| formula | method | remark | result |
|---|---|---|---|
| amorphous Ga22Te53S25 | r2SCAN+rVV10 | a learned potential made the glass; the alloy has partly unmixed; this method failed its lab check; its conductivities tend to be low | Allen-Feldman thermal conductivity at 100 K 0.126 W/(m·K); Allen-Feldman thermal conductivity at 150 K 0.133 W/(m·K); Allen-Feldman thermal conductivity at 200 K 0.136 W/(m·K); Allen-Feldman thermal conductivity at 250 K 0.137 W/(m·K); Allen-Feldman thermal conductivity at 400 K 0.139 W/(m·K); Allen-Feldman thermal conductivity at 500 K 0.140 W/(m·K) |
| a-Zr18.7Hf14.7O66.7 | r2SCAN+rVV10 | a learned potential made the glass; this method failed its lab check; its conductivities tend to be low | Allen-Feldman thermal conductivity at 600 K 1.10 W/(m·K) |
| amorphous germanium-silicon-tellurium-selenium (29 at.% Ge, 13 at.% Si, 42 at.% Te and 16 at.% Se) | r2SCAN+rVV10 | a learned potential made the glass; this method failed its lab check; its conductivities tend to be low | Allen-Feldman thermal conductivity at 100 K 0.128 W/(m·K); Allen-Feldman thermal conductivity at 150 K 0.134 W/(m·K); Allen-Feldman thermal conductivity at 200 K 0.136 W/(m·K); Allen-Feldman thermal conductivity at 250 K 0.137 W/(m·K); Allen-Feldman thermal conductivity at 400 K 0.138 W/(m·K); Allen-Feldman thermal conductivity at 500 K 0.139 W/(m·K) |
| a-Si11.7Ta10.7Hf9.1O68.5 | r2SCAN+rVV10 | a learned potential made the glass; this method failed its lab check; its conductivities tend to be low | Allen-Feldman thermal conductivity at 600 K 0.691 W/(m·K) |
| a-Ba14.6Al14.2Hf11.8O59.4 | r2SCAN+rVV10 | a learned potential made the glass; this method failed its lab check; its conductivities tend to be low | Allen-Feldman thermal conductivity at 600 K 0.625 W/(m·K) |
| a-Al26Sr8.9Hf2.8Si2.8O59.3 | r2SCAN+rVV10 | a learned potential made the glass; this method failed its lab check; its conductivities tend to be low | Allen-Feldman thermal conductivity at 600 K 1.05 W/(m·K) |
| a-La14.6Si13.4Al9.3O62.7 | r2SCAN+rVV10 | a learned potential made the glass; this method failed its lab check; its conductivities tend to be low | Allen-Feldman thermal conductivity at 100 K 0.370 W/(m·K); Allen-Feldman thermal conductivity at 150 K 0.497 W/(m·K); Allen-Feldman thermal conductivity at 200 K 0.586 W/(m·K); Allen-Feldman thermal conductivity at 250 K 0.648 W/(m·K); Allen-Feldman thermal conductivity at 400 K 0.751 W/(m·K); Allen-Feldman thermal conductivity at 500 K 0.786 W/(m·K) |
| amorphous Hf88Te12 oxide | r2SCAN+rVV10 | a learned potential made the glass; this method failed its lab check; its conductivities tend to be low | Allen-Feldman thermal conductivity at 600 K 0.920 W/(m·K) |
| a-In24Al16O60 | r2SCAN+rVV10 | a learned potential made the glass; this method failed its lab check; its conductivities tend to be low | Allen-Feldman thermal conductivity at 600 K 0.915 W/(m·K) |
| a-Si22.7Ti8.6Sr3.1O65.6 | r2SCAN+rVV10 | a learned potential made the glass; this method failed its lab check; its conductivities tend to be low | Allen-Feldman thermal conductivity at 100 K 0.441 W/(m·K); Allen-Feldman thermal conductivity at 150 K 0.600 W/(m·K); Allen-Feldman thermal conductivity at 200 K 0.708 W/(m·K); Allen-Feldman thermal conductivity at 250 K 0.786 W/(m·K); Allen-Feldman thermal conductivity at 400 K 0.925 W/(m·K); Allen-Feldman thermal conductivity at 500 K 0.976 W/(m·K) |
| a-Al18.9Si14.8Mg4.2O62.1 | r2SCAN+rVV10 | a learned potential made the glass; this method failed its lab check; its conductivities tend to be low | Allen-Feldman thermal conductivity at 600 K 1.40 W/(m·K) |
| a-Hf24.1Al16O35.3N24.6 | r2SCAN+rVV10 | a learned potential made the glass; this method failed its lab check; its conductivities tend to be low | Allen-Feldman thermal conductivity at 100 K 0.349 W/(m·K); Allen-Feldman thermal conductivity at 150 K 0.496 W/(m·K); Allen-Feldman thermal conductivity at 200 K 0.616 W/(m·K); Allen-Feldman thermal conductivity at 250 K 0.709 W/(m·K); Allen-Feldman thermal conductivity at 400 K 0.870 W/(m·K); Allen-Feldman thermal conductivity at 500 K 0.923 W/(m·K) |
| a-SiB1.958N1.208 (2.443 g/cm3) | r2SCAN+rVV10 | a learned potential made the glass; this method failed its lab check; its conductivities tend to be low | Allen-Feldman thermal conductivity at 600 K 1.31 W/(m·K) |
| a-Ti27.7Si3Nb2.3O67.1 | r2SCAN+rVV10 | a learned potential made the glass; this method failed its lab check; its conductivities tend to be low | Allen-Feldman thermal conductivity at 100 K 0.510 W/(m·K); Allen-Feldman thermal conductivity at 150 K 0.753 W/(m·K); Allen-Feldman thermal conductivity at 200 K 0.932 W/(m·K); Allen-Feldman thermal conductivity at 250 K 1.06 W/(m·K); Allen-Feldman thermal conductivity at 400 K 1.28 W/(m·K); Allen-Feldman thermal conductivity at 500 K 1.34 W/(m·K) |
| a-Hf17.9Lu10.8La4.3Si2.9O64.2 | r2SCAN+rVV10 | a learned potential made the glass; this method failed its lab check; its conductivities tend to be low | Allen-Feldman thermal conductivity at 600 K 0.861 W/(m·K) |
| amorphous Si93Al7 oxynitride with 72% N | r2SCAN+rVV10 | a learned potential made the glass; this method failed its lab check; its conductivities tend to be low | Allen-Feldman thermal conductivity at 600 K 1.72 W/(m·K) |
| amorphous indium-germanium-tellurium (15 at.% In, 23 at.% Ge and 62 at.% Te) | r2SCAN+rVV10 | a learned potential made the glass; this method failed its lab check; its conductivities tend to be low | Allen-Feldman thermal conductivity at 100 K 0.131 W/(m·K); Allen-Feldman thermal conductivity at 150 K 0.136 W/(m·K); Allen-Feldman thermal conductivity at 200 K 0.138 W/(m·K); Allen-Feldman thermal conductivity at 250 K 0.139 W/(m·K); Allen-Feldman thermal conductivity at 400 K 0.140 W/(m·K); Allen-Feldman thermal conductivity at 500 K 0.141 W/(m·K) |
| amorphous germanium-arsenic-tellurium-selenium (13 at.% Ge, 42 at.% As, 25 at.% Te and 20 at.% Se) | r2SCAN+rVV10 | a learned potential made the glass; this method failed its lab check; its conductivities tend to be low | Allen-Feldman thermal conductivity at 100 K 0.133 W/(m·K); Allen-Feldman thermal conductivity at 150 K 0.139 W/(m·K); Allen-Feldman thermal conductivity at 200 K 0.142 W/(m·K); Allen-Feldman thermal conductivity at 250 K 0.143 W/(m·K); Allen-Feldman thermal conductivity at 400 K 0.145 W/(m·K); Allen-Feldman thermal conductivity at 500 K 0.145 W/(m·K) |
| a-Hf26Si10.9Al1.9O30.6N30.6 | r2SCAN+rVV10 | a learned potential made the glass; this method failed its lab check; its conductivities tend to be low | Allen-Feldman thermal conductivity at 100 K 0.336 W/(m·K); Allen-Feldman thermal conductivity at 150 K 0.462 W/(m·K); Allen-Feldman thermal conductivity at 200 K 0.564 W/(m·K); Allen-Feldman thermal conductivity at 250 K 0.642 W/(m·K); Allen-Feldman thermal conductivity at 400 K 0.779 W/(m·K); Allen-Feldman thermal conductivity at 500 K 0.825 W/(m·K) |
| amorphous Sb32Ge13Te55 | r2SCAN+rVV10 | a learned potential made the glass; this method failed its lab check; its conductivities tend to be low | Allen-Feldman thermal conductivity at 600 K 0.156 W/(m·K) |
| a-Zr17.2Hf10.3La6.9O65.5 | r2SCAN+rVV10 | a learned potential made the glass; this method failed its lab check; its conductivities tend to be low | Allen-Feldman thermal conductivity at 100 K 0.439 W/(m·K); Allen-Feldman thermal conductivity at 150 K 0.607 W/(m·K); Allen-Feldman thermal conductivity at 200 K 0.728 W/(m·K); Allen-Feldman thermal conductivity at 250 K 0.813 W/(m·K); Allen-Feldman thermal conductivity at 400 K 0.943 W/(m·K); Allen-Feldman thermal conductivity at 500 K 0.983 W/(m·K) |
| amorphous Sn68In16Zn16 oxide | r2SCAN+rVV10 | a learned potential made the glass; this method failed its lab check; its conductivities tend to be low | Allen-Feldman thermal conductivity at 100 K 0.437 W/(m·K); Allen-Feldman thermal conductivity at 150 K 0.584 W/(m·K); Allen-Feldman thermal conductivity at 200 K 0.686 W/(m·K); Allen-Feldman thermal conductivity at 250 K 0.758 W/(m·K); Allen-Feldman thermal conductivity at 400 K 0.871 W/(m·K); Allen-Feldman thermal conductivity at 500 K 0.905 W/(m·K) |
| a-Hf15.6Y12.4Ti7.4O64.6 | r2SCAN+rVV10 | a learned potential made the glass; this method failed its lab check; its conductivities tend to be low | Allen-Feldman thermal conductivity at 600 K 1.01 W/(m·K) |
| a-SiN0.235 (2.289 g/cm3) | r2SCAN+rVV10 | a learned potential made the glass; this method failed its lab check; its conductivities tend to be low | Allen-Feldman thermal conductivity at 100 K 0.430 W/(m·K); Allen-Feldman thermal conductivity at 150 K 0.579 W/(m·K); Allen-Feldman thermal conductivity at 200 K 0.665 W/(m·K); Allen-Feldman thermal conductivity at 250 K 0.716 W/(m·K); Allen-Feldman thermal conductivity at 400 K 0.784 W/(m·K); Allen-Feldman thermal conductivity at 500 K 0.802 W/(m·K) |